With transition-state theory on rev-vdW-DF2//r2SCAN+rVV10 (no better than guessing on published processes), we obtain for the initial uptake of HfI4 after the inhibitor (dimethylamino)trimethylsilane (100 Pa; a full layer wherever it stays) on bare Ru(0001) versus amorphous HfO2 with 6.7 OH per nm² (precursor at 10 Pa) (remark: this method missed its lab check on sticking probabilities; first steps on ideal surfaces, not a film's selectivity; one patch of a glass that a learned potential made; this approach missed its lab check on selectivity; uptake on HfO2 is rough; uptake on Ru(0001) is rough) a lg of the substrate-to-substrate uptake rate ratio, Ru(0001) divided by HfO₂, T = 150 °C of 7.3 and a lg of the substrate-to-substrate uptake rate ratio, Ru(0001) divided by HfO₂, T = 250 °C of 6.2.